{"formula": "tetragonal O8SiZr3", "sg": "I-42m", "xc": "PBEsol", "atomic volume [Å³ per atom]": 10.6}
{"formula": "Na4Mn3ZnF12", "sg": "Im-3m", "xc": "PBE+U", "theoretical lowest unoccupied minus highest occupied band energy on the Brillouin-zone sampling grid (can exceed the band gap, 0 if smaller than 0.1 eV) [eV]": 1.91}